DFT results

| formula | space group | method | colour CIELAB (L*) | colour CIELAB (a*) | colour CIELAB (b*) | colour CIELAB (C*) |
|---|---|---|---|---|---|---|
| URuGa | P-62m | DFT-r2SCAN | 79 | 0.00 | 1 | 1 |